compound & space group & case & method & remark & result \\
\hline
reaction H2* → 2 H* on Si-terminated PtSi(011) (axes b < a < c) precovered with 11.4 F per nm² & - & supercell area of 1.58 nm² & RPBE//rev-vdW-DF2 & the layer has a lower arrangement that the search missed; the surface itself rearranges; counts from the reactant's rearranged layer; the search may have missed a lower arrangement of the layer; may include a further rebuilding of the surface; the layer is metastable & transition-state energy referenced to the vapour-phase reactant 1.74 eV \\
silicon carbodiimide nitride & Aea2 & substitutional Ir impurity at the Si site & DFT-HSE06 & the carriers may be the host's own; a charge may not be stable & q$_{min}$ (lowest stable charge state) -4 e \\
amorphous gallium zinc oxide with an atomic Ga:Zn ratio of 1:1 & - & O atom (bonded to 2 Ga and 1 Zn; 3.29 Å from the defect) at an O vacancy with one H 2.2 Å away (charge -1; as H on metal; the missing O was bonded to 1 Ga and 3 Zn; the metals nearest to the vacant site are Ga at 1.5 Å, Zn at 1.7 Å, Zn at 1.8 Å, Zn at 2.0 Å and Ga at 3.3 Å) & DFT-r2SCAN & not checked against measurements; a learned potential made the glass; metals trap two of the electrons; without the cell's charged background, about 0.2 eV higher per unit of positive charge; with the core hole its sign may differ & O 1s binding energy shift in the initial-state approximation, relative to the O mean in the pristine film 0.10 eV; change in the atom's initial-state O 1s binding energy on introducing the defect -0.20 eV \\
amorphous In-Ga-Zn-O (In:Ga:Zn = 10:1:1) & - & O atom (bonded to 4 In; 3.83 Å from the defect) at an O vacancy holding one H (charge -1; as H on metal; the missing O was bonded to 4 In; nearest metals In at 1.7 Å, In at 1.9 Å, In at 2.6 Å, In at 2.6 Å and In at 4.0 Å) & DFT-r2SCAN & such values missed their lab check; a learned potential made the glass; it may ionize in a larger cell; metals trap two of the electrons, and in HSE06 such forms are almost never as stable as charge +1 & ¹⁷O quadrupolar coupling constant C_Q -3.26 MHz; η$_Q$ 0.82 \\
amorphous gallium zinc oxide with an atomic Ga:Zn ratio of 2:1 & - & O atom (bonded to 1 Ga and 3 Zn; 3.22 Å from the defect) at an O vacancy (charge +2; the missing O was bonded to 2 Ga and 1 Zn; nearest metals Zn at 1.8 Å, Ga at 2.1 Å, Ga at 2.6 Å, Zn at 3.0 Å and Ga at 3.3 Å) & LAK on r2SCAN geometries & such values missed their lab check; a learned potential made the glass & ¹⁷O quadrupolar coupling constant C_Q 2.32 MHz \\
Ga/P co-substituted Hf$_{0.5}$Zr$_{0.5}$O$_2$ (monoclinic, P21/c) with cation fractions of 6.25% and 6.25%, respectively & - & cell and ions relaxed to zero stress, single Hf$_{14}$Zr$_{14}$Ga$_2$P$_2$O$_{64}$ SQS cell & r2SCAN+rVV10 & not checked against measurements & ΔE vs. Pca2_1 -47.9 meV per formula unit \\
amorphous In-Ga-Zn oxide (In:Ga:Zn = 2:1:3) & - & O atom (bonded to 2 In, 1 Ga and 1 Zn at 1.89 to 2.31 Å), defect-free, quenched sample 4 & DFT-r2SCAN & such values missed their lab check; a learned potential made the glass & ¹⁷O quadrupolar coupling constant C_Q 2.21 MHz; η$_Q$ 0.72 \\
clean (110) surface of tungsten & - & surface W atom (bonded to 10 W, and to Cl and P of the adsorbate; 0.1 Å above the adsorbate-free surface's top heavy atom) beside reacted PCl3 (split into P (on W) and 3 × Cl (on W)), 0.88 nm⁻² coverage & r2SCAN ΔSCF on r2SCAN+rVV10 geometries & its lab check passed, but had no case like this; other products may be lower & W 4f7/2 core-level binding energy (CLBE, Fermi-level reference, aligned to one measured peak) 31.45 eV; ΔBE(W 4f7/2) vs. the substrate peak 0.06 eV; W 4f7/2 initial-state shift vs. the substrate line 0.26 eV; final-state contribution to the W 4f7/2 core-level shift relative to the substrate peak -0.20 eV \\
reaction AlCpCl2* → AlCl2* + (Cp)* on Al-terminated Ni2Al3(10-11) & - & - & harmonic transition-state theory on RPBE//rev-vdW-DF2 & - & log10 k$_f$(200 °C) in s⁻¹ 6.0; log10 k$_f$(300 °C) in s⁻¹ 6.8; log10 k$_f$(400 °C) in s⁻¹ 7.4; log10 of the backward rate constant in site⁻¹ s⁻¹ at 300 °C and unit coverages 6.3; reactive sticking coefficient at 300 °C (log10) 0.0 \\
CF$_4$ adsorbate on a bare hexagonal La$_2$O$_3$(0001) slab & - & intact molecule, surface coverage 0.83 nm^-2 & rev-vdW-DF2//r2SCAN+rVV10 & not checked against measurements & adsorbate binding energy E$_b$ (more negative = stronger binding) -0.18 eV \\
amorphous indium zinc oxide with an atomic In:Zn ratio of 1:2 & - & Zn atom (bonded to 5 O; 3.35 Å from the defect) at interstitial H (charge +1; as a hydroxyl; nearest metals Zn at 2.3 Å, In at 2.7 Å, Zn at 2.8 Å, In at 2.9 Å and Zn at 3.0 Å) & LAK on r2SCAN geometries & such values missed their lab check; a learned potential made the glass; includes a lasting rearrangement of the glass & ⁶⁷Zn quadrupolar coupling constant C_Q -13.6 MHz \\
4H-carborundum & - & defect pair of a substitutional vanadium impurity at the Si site and a substitutional F impurity at the C site, 4H polytype, charge +1, spin 3/2, on the hexagonal site of C and the quasi-cubic site of Si, about C1 symmetry, nucleus: Si with 4 C at 1.86 to 1.89 Å, 3.12 Å from the atom with the most spin & DD-PBE0 on HSE06 geometries & this charge is never the stable one; a state with opposed spins is lower; the ground state is unsure; the isotropic part lacks core polarization & isotropic part of the ²⁹Si hyperfine tensor -12.4 MHz; silicon-29 dipolar hyperfine coupling constant (A∥ − A$_{iso}$)/2 -0.61 MHz \\
2H-aluminium nitride & - & N–N complex ($\mathrm{N_{i}}$–$\mathrm{N_{i}}$), charge -1, spin 1/2, about C1 symmetry, nucleus: Al with 5 N at 1.90 to 2.00 Å, 1.91 Å from the atom with the most spin & DD-PBE0 on HSE06 geometries & the sign means little, as η is near 1 & ²⁷Al C$_Q$ -9.74 MHz \\
elemental tantalum & P4$_2$/mnm & B interstitial migration, direction of maximum diffusivity, lying in (001), in 1 bar B$_2$H$_6$ + 1 bar H$_2$, extrapolated from the dilute limit ignoring compound formation & PBEsol + harmonic transition-state theory on rescaled r2SCAN geometries and vibrations & the same calculation in r2SCAN missed its lab check on diffusivities; beyond the dilute limit, so only a formal value & base-10 logarithm of the permeability in atoms per meter per second at 100 °C 19.6; base-10 logarithm of the permeability in atoms per meter per second at 400 °C 23.2; base-10 logarithm of the permeability in atoms per meter per second at 800 °C 25.0 \\
reaction AlH3(N(CH3)3)* → AlH3* + N(CH3)3* on Al/Rh-terminated RhAl(110) precovered with 5.9 Cl per nm² & - & supercell area of 1.01 nm² & RPBE//rev-vdW-DF2 & the barrier may be too high, as the path starts above the reactants' lowest state; only an estimate, as no saddle converged & transition-state energy referenced to the vapour-phase reactant -0.47 eV; coverage-induced shift of the transition-state energy from its clean-surface value, both relative to the gas phase 0.95 eV \\
SiO2 on Si(110) & - & Si atom (bonded to 1 P at 2.34 Å and 3 Si at 2.35 to 2.40 Å; bonded to the added P; 0.8 Å into the Si from the interface) at a Si dangling bond (backed by two O and one Si) with P in place of the Si (charge 0; 1.5 Å into the amorphous SiO2 from the interface) in a stack & HSE06 ΔSCF & atoms' shifts narrowly missed their lab check; one small model of the interface; the frozen core made Si's shifts 12% too large in test molecules & Si 2p binding energy minus its mean over interior atoms of the silicon without the defect -0.13 eV \\
amorphous indium zinc oxide with an atomic In:Zn ratio of 2:1 & - & Zn atom (bonded to 4 O; 3.81 Å from the defect) at interstitial H (charge -1; as H on metal; nearest metals In at 1.8 Å, In at 1.9 Å, In at 3.0 Å, In at 3.4 Å and Zn at 3.7 Å) & DFT-r2SCAN & such values missed their lab check; a learned potential made the glass; usually not the lowest form at this charge; includes a lasting rearrangement of the glass & ⁶⁷Zn quadrupolar coupling constant C_Q 13.8 MHz; η$_Q$ 0.73 \\
bare RuAl(110) & - & ordered monolayer of the phosphonic acid C4H11O3P (R-PO(OH)2 → RPO3* + H2, R = butyl), 3.19 molecules per nm², 2 per cell & rev-vdW-DF2 & r2SCAN+rVV10's magnetism here may be an artefact; the molecules pull a cation off the surface, and may etch it & number of gauche defects in the chains 0 per cell; average number of bonds to the surface 3.5 per molecule; average O–Al bond length (molecule–surface) 1.84 Å; distance from the adsorbed molecule's O to the surface Ru it is bonded to 2.23 Å \\
CoAl & Pm-3m & in tension along [110], other stresses relaxed & DFT-r2SCAN & run without spin, though a magnetic state lies lower at the highest stress; past the first instability in r2SCAN & relative change in volume ΔV/V$_0$ under 27.5% tensile strain 20.7 %; relative change in volume ΔV/V$_0$ under 30% tensile strain 22.7 % \\
α-aluminum(III) oxide & - & C–C complex ($\mathrm{C_{O}}$–$\mathrm{C_{Al}}$), charge 0, spin 1/2, about C1 symmetry, nucleus: C with 1 C at 1.34 Å and 2 O at 1.36 to 1.37 Å, part of the defect, 1.34 Å from the atom with the most spin & DFT-HSE06 & - & ¹³C isotropic hyperfine parameter a$_{iso}$ -38.5 MHz; axial component b of the carbon-13 hyperfine tensor (A∥ = a + 2b) -4.36 MHz; spin density integrated over the atom's Voronoi cell 0.004 electrons; PAW-sphere s spin population of the atom -0.006 electrons; p-orbital spin population in the atom's PAW sphere -0.017 electrons \\
Cu(hfac) adsorbed on Al/Cu-terminated θ-CuAl2(101) & - & hfac: hexafluoroacetylacetonate & rev-vdW-DF2 & - & longest C-C bond length in the adsorbate 1.53 Å; longest carbon-fluorine bond length in the adsorbate 1.38 Å \\
otherwise clean GaN(11$\bar{2}$0) & - & reaction NH3(g) + Cl* → NH2* + HCl(g) (exchange with a surface group; the molecule's H atom bonds to the surface group's Cl atom, and the rest of the molecule stays on the surface) at a surface Ga atom, H on an adjacent N atom, 1.14 nm² surface cell & HSE06-D3(BJ)//r2SCAN+rVV10 & not checked against measurements & reactant E$_{ad}$ (negative for exothermic adsorption) -1.95 eV; overall reaction energy ΔE (isolated reactants → isolated products) 1.01 eV \\
H/Si(100)-(2×1) with H-Si-Si-H dimers & - & etch step (*Si)2(*SiH)Si• + SF4(g) → (*Si)2(*SiH)SiF + SF3(g) (the dangling bond taking F from SF4), cell area 1.18 nm² & r2SCAN+rVV10 & a structure isn't fully relaxed; its k-points omit Γ, so the gap may be too wide & computed thin-slab band gap including surface states after the reaction step and removal of any gaseous product 1.65 eV \\
B4 zinc monoxide & - & N–Ag complex ($\mathrm{N_{O}}$–$\mathrm{Ag_{Zn}}$), charge +3, spin 1/2, about Cs symmetry, nucleus: Zn with 3 O at 1.89 to 1.93 Å, 2.82 Å from the atom with the most spin, mean of 2 alike & DFT-HSE06 & - & zinc-67 nuclear quadrupole coupling constant (NQCC) 54.9 MHz; quadrupolar asymmetry parameter η$_Q$ 0.20; spin density integrated over the atom's Voronoi cell 0.009 electrons; PAW-sphere s spin population of the atom 0.001 electrons; p-orbital spin population in the atom's PAW sphere 0.003 electrons; atomic d spin population ρ$_d$ (PAW sphere) 0.003 electrons \\